Computed values

HgCd5S4Te2 [P3m1]
functional: HSE06
effective mass of electrons: 0.11 mₑ

sodium barium iron nitride (NaBa2Fe2N3) [C2/c, monoclinic]
functional: r²SCAN
maximum local spin moment: 2.748 μ_B